compound & symmetry & case & method & result \\
\hline
copper iron aluminum oxide (Cu$_2$FeAlO$_4$) & P$\bar{3}$m1 & - & PET-OMat-S (machine-learned potential) & lowest optical phonon at the zone centre (negative if imaginary) 60.33 cm⁻¹ \\
Ag2CdSnS2Se2 & Aem2 & - & r2SCAN & calculated band gap 0.00 eV \\
Ba$_3$SiO & Pm$\bar{3}$m & on the lattice of Sr3SiO & HSE06 & density of states within about 0.2 eV of the Fermi level 0.051 states/eV per atom \\
cobalt boride (CoB) & Pnma & +1.5% biaxial strain in the (100) plane, other dimensions held & r2SCAN & reflectance at 589 nm 60.03 %; refractive index at 589 nm 2.995; extinction coefficient at 589 nm 3.744; refractive index at 193 nm 2.142; extinction coefficient at 193 nm 1.918 \\